Q: What does PBEsol+DMFT give for NbSrS<sub>3</sub> in Pm-3m?
A: The maximum dynamically screened moment of a d shell in the paramagnetic state is 0.093 μB, the maximum equal-time d-shell moment is 1.704 μB and the mass enhancement factor is 1.132.